Simulation summary

Compound & System & Theory & Result \\
\hline
single gas-phase pair of neutral Li and Cs atoms & lowest electronic state found & scalar-relativistic r2SCAN & ε_HOMO(R = 0.8 Å) -2.42 eV; ε_HOMO(R = 0.9 Å) -2.43 eV; ε_HOMO(R = 1 Å) -2.39 eV; ε_HOMO(R = 1.1 Å) -2.34 eV; ε_HOMO(R = 1.2 Å) -2.31 eV; ε_HOMO(R = 1.3 Å) -2.28 eV \\
single gas-phase pair of neutral Cs and La atoms & lowest electronic state found & scalar-relativistic r2SCAN & ε_HOMO(R = 2.4 Å) -2.72 eV; ε_HOMO(R = 2.6 Å) -2.73 eV; ε_HOMO(R = 2.8 Å) -2.00 eV; ε_HOMO(R = 3 Å) -1.93 eV; ε_HOMO(R = 3.25 Å) -2.61 eV \\
single gas-phase pair of neutral Cr and Hf atoms & lowest electronic state found & scalar-relativistic r2SCAN & ε_HOMO(R = 1.3 Å) -2.87 eV; ε_HOMO(R = 1.4 Å) -2.49 eV; ε_HOMO(R = 1.5 Å) -3.55 eV; ε_HOMO(R = 1.6 Å) -3.24 eV; ε_HOMO(R = 1.8 Å) -3.40 eV; ε_HOMO(R = 2 Å) -3.64 eV \\
an isolated pair of neutral Ar and Rb atoms & lowest electronic state found & scalar-relativistic r2SCAN & ε_HOMO(R = 1.1 Å) -2.36 eV; ε_HOMO(R = 1.2 Å) -2.43 eV; ε_HOMO(R = 1.3 Å) -3.14 eV; ε_HOMO(R = 1.4 Å) -2.95 eV; ε_HOMO(R = 1.5 Å) -2.69 eV; ε_HOMO(R = 1.6 Å) -2.52 eV \\
single gas-phase pair of neutral S and Ti atoms & lowest electronic state found & scalar-relativistic r2SCAN & ε_HOMO(R = 0.15 Å) -7.60 eV; ε_HOMO(R = 0.2 Å) -6.14 eV; ε_HOMO(R = 0.25 Å) -4.93 eV; ε_HOMO(R = 0.3 Å) -4.11 eV; ε_HOMO(R = 0.35 Å) -2.85 eV; ε_HOMO(R = 0.4 Å) -3.28 eV \\
single gas-phase pair of neutral B and Pd atoms & lowest electronic state found & scalar-relativistic r2SCAN & ε_HOMO(R = 0.9 Å) -3.92 eV; ε_HOMO(R = 1 Å) -4.04 eV; ε_HOMO(R = 1.1 Å) -4.17 eV; ε_HOMO(R = 1.2 Å) -4.31 eV; ε_HOMO(R = 1.3 Å) -4.43 eV; ε_HOMO(R = 1.4 Å) -4.53 eV \\
single gas-phase pair of neutral Na and Pd atoms & lowest electronic state found & scalar-relativistic r2SCAN & ε_HOMO(R = 0.5 Å) -4.75 eV; ε_HOMO(R = 0.6 Å) -5.48 eV; ε_HOMO(R = 0.7 Å) -4.56 eV; ε_HOMO(R = 0.8 Å) -3.62 eV; ε_HOMO(R = 0.9 Å) -3.02 eV; ε_HOMO(R = 1 Å) -2.78 eV \\
single gas-phase pair of neutral Mg and Hg atoms & lowest electronic state found & scalar-relativistic r2SCAN & ε_HOMO(R = 1.2 Å) -4.22 eV; ε_HOMO(R = 1.3 Å) -3.94 eV; ε_HOMO(R = 1.4 Å) -3.75 eV; ε_HOMO(R = 1.5 Å) -3.62 eV; ε_HOMO(R = 1.6 Å) -3.83 eV; ε_HOMO(R = 1.8 Å) -3.90 eV \\
single gas-phase pair of neutral Ge and Tc atoms & lowest electronic state found & scalar-relativistic r2SCAN & ε_HOMO(R = 0.3 Å) -4.04 eV; ε_HOMO(R = 0.35 Å) -5.05 eV; ε_HOMO(R = 0.4 Å) -5.16 eV; ε_HOMO(R = 0.45 Å) -5.12 eV; ε_HOMO(R = 0.5 Å) -3.86 eV; ε_HOMO(R = 0.6 Å) -3.96 eV \\
single gas-phase pair of neutral N and Co atoms & lowest electronic state found & scalar-relativistic r2SCAN & ε_HOMO(R = 0.4 Å) -5.81 eV; ε_HOMO(R = 0.45 Å) -5.62 eV; ε_HOMO(R = 0.5 Å) -4.19 eV; ε_HOMO(R = 0.6 Å) -3.75 eV; ε_HOMO(R = 0.7 Å) -3.67 eV; ε_HOMO(R = 0.8 Å) -3.66 eV \\
single gas-phase pair of neutral Mg and Rb atoms & lowest electronic state found & scalar-relativistic r2SCAN & ε_HOMO(R = 0.2 Å) -4.40 eV; ε_HOMO(R = 0.25 Å) -4.48 eV; ε_HOMO(R = 0.3 Å) -4.10 eV; ε_HOMO(R = 0.35 Å) -3.46 eV; ε_HOMO(R = 0.4 Å) -3.16 eV; ε_HOMO(R = 0.45 Å) -2.91 eV \\
single gas-phase pair of neutral In and Sb atoms & lowest electronic state found & scalar-relativistic r2SCAN & ε_HOMO(R = 0.35 Å) -5.61 eV; ε_HOMO(R = 0.4 Å) -5.69 eV; ε_HOMO(R = 0.45 Å) -5.82 eV; ε_HOMO(R = 0.5 Å) -5.66 eV; ε_HOMO(R = 0.6 Å) -4.02 eV; ε_HOMO(R = 0.7 Å) -3.08 eV \\
single gas-phase pair of neutral Co and Au atoms & lowest electronic state found & scalar-relativistic r2SCAN & ε_HOMO(R = 0.35 Å) -4.87 eV; ε_HOMO(R = 0.4 Å) -5.09 eV; ε_HOMO(R = 0.45 Å) -5.16 eV; ε_HOMO(R = 0.5 Å) -5.18 eV; ε_HOMO(R = 0.6 Å) -5.62 eV; ε_HOMO(R = 0.7 Å) -5.02 eV \\
single gas-phase pair of neutral Be and Fe atoms & lowest electronic state found & scalar-relativistic r2SCAN & ε_HOMO(R = 1.4 Å) -4.07 eV; ε_HOMO(R = 1.5 Å) -3.95 eV; ε_HOMO(R = 1.6 Å) -3.85 eV; ε_HOMO(R = 1.8 Å) -4.24 eV; ε_HOMO(R = 2 Å) -4.41 eV \\
single gas-phase pair of neutral Li and Os atoms & lowest electronic state found & scalar-relativistic r2SCAN & ε_HOMO(R = 0.9 Å) -4.58 eV; ε_HOMO(R = 1 Å) -4.50 eV; ε_HOMO(R = 1.1 Å) -4.41 eV; ε_HOMO(R = 1.2 Å) -4.33 eV; ε_HOMO(R = 1.3 Å) -4.89 eV; ε_HOMO(R = 1.4 Å) -5.11 eV \\
single gas-phase pair of neutral Zn and Ga atoms & lowest electronic state found & scalar-relativistic r2SCAN & ε_HOMO(R = 0.25 Å) -6.88 eV; ε_HOMO(R = 0.3 Å) -6.94 eV; ε_HOMO(R = 0.35 Å) -4.11 eV; ε_HOMO(R = 0.4 Å) -3.09 eV; ε_HOMO(R = 0.45 Å) -3.31 eV; ε_HOMO(R = 0.5 Å) -3.29 eV \\
single gas-phase pair of neutral Se and Br atoms & lowest electronic state found & scalar-relativistic r2SCAN & ε_HOMO(R = 0.3 Å) -2.56 eV; ε_HOMO(R = 0.35 Å) -2.86 eV; ε_HOMO(R = 0.4 Å) -2.27 eV; ε_HOMO(R = 0.45 Å) -2.30 eV; ε_HOMO(R = 0.5 Å) -3.89 eV; ε_HOMO(R = 0.6 Å) -3.61 eV \\
an isolated pair of neutral S and I atoms & lowest electronic state found & scalar-relativistic r2SCAN & ε_HOMO(R = 0.25 Å) -2.95 eV; ε_HOMO(R = 0.3 Å) -3.68 eV; ε_HOMO(R = 0.35 Å) -2.27 eV; ε_HOMO(R = 0.4 Å) -1.94 eV; ε_HOMO(R = 0.45 Å) -2.14 eV; ε_HOMO(R = 0.5 Å) -3.13 eV \\
single gas-phase pair of neutral Si and Mo atoms & lowest electronic state found & scalar-relativistic r2SCAN & ε_HOMO(R = 0.5 Å) -5.03 eV; ε_HOMO(R = 0.6 Å) -4.57 eV; ε_HOMO(R = 0.7 Å) -4.48 eV; ε_HOMO(R = 0.8 Å) -4.79 eV; ε_HOMO(R = 0.9 Å) -4.54 eV; ε_HOMO(R = 1 Å) -3.50 eV \\
single gas-phase pair of neutral Cu and Pt atoms & lowest electronic state found & scalar-relativistic r2SCAN & ε_HOMO(R = 0.8 Å) -5.32 eV; ε_HOMO(R = 0.9 Å) -5.15 eV; ε_HOMO(R = 1 Å) -4.93 eV; ε_HOMO(R = 1.1 Å) -4.73 eV; ε_HOMO(R = 1.2 Å) -4.60 eV; ε_HOMO(R = 1.3 Å) -4.55 eV \\
single gas-phase pair of neutral Na and K atoms & lowest electronic state found & scalar-relativistic r2SCAN & ε_HOMO(R = 1.5 Å) -3.31 eV; ε_HOMO(R = 1.6 Å) -3.28 eV; ε_HOMO(R = 1.8 Å) -3.22 eV; ε_HOMO(R = 2 Å) -3.18 eV; ε_HOMO(R = 2.2 Å) -3.12 eV; ε_HOMO(R = 2.4 Å) -3.07 eV \\
single gas-phase pair of neutral Rb and Ba atoms & lowest electronic state found & scalar-relativistic r2SCAN & ε_HOMO(R = 0.35 Å) -3.57 eV; ε_HOMO(R = 0.4 Å) -3.93 eV; ε_HOMO(R = 0.45 Å) -3.44 eV; ε_HOMO(R = 0.5 Å) -3.96 eV; ε_HOMO(R = 0.6 Å) -4.21 eV; ε_HOMO(R = 0.7 Å) -2.79 eV \\
an isolated pair of neutral Mn and Co atoms & lowest electronic state found & scalar-relativistic r2SCAN & ε_HOMO(R = 0.6 Å) -4.54 eV; ε_HOMO(R = 0.7 Å) -4.30 eV; ε_HOMO(R = 0.8 Å) -4.42 eV; ε_HOMO(R = 0.9 Å) -3.53 eV; ε_HOMO(R = 1 Å) -3.60 eV; ε_HOMO(R = 1.1 Å) -3.68 eV \\
single gas-phase pair of neutral Xe and Bi atoms & lowest electronic state found & scalar-relativistic r2SCAN & ε_HOMO(R = 2.6 Å) -3.70 eV; ε_HOMO(R = 2.8 Å) -3.74 eV; ε_HOMO(R = 3 Å) -4.23 eV; ε_HOMO(R = 3.25 Å) -4.71 eV; ε_HOMO(R = 3.5 Å) -5.04 eV; ε_HOMO(R = 3.75 Å) -5.25 eV \\